Zn2Cu (P4/nmm)
functional: PET-OMat-S (machine-learned potential)
lowest Γ-point phonon frequency excluding acoustic modes (imaginary reported as negative): 65.30 cm^-1